Computed values

Crystal & Space group & System & Functional & Result \\
\hline
monoclinic zirconium oxide & P21/c & +2% uniaxial deformation along [001] & DFT-LDA & longest Zr bond length in the first coordination shell 2.245 Å; average lateral strain -0.427 % \\
Pb2ZrTiO6 & Pmm2 & - & DFT (PBEsol) & longest Zr bond length in the first coordination shell 2.295 Å \\
HfZrTi2O8 (hafnium zirconium titanium oxide) & C222 & +3.6% uniaxial deformation along [001] & DFT (PBEsol) & longest Zr bond length in the first coordination shell 2.149 Å; average lateral strain -1.469 % \\
BaSrZr2O6 (barium strontium zirconium oxide) & Amm2 & - & DFT (PBEsol) & longest Zr bond length in the first coordination shell 2.106 Å \\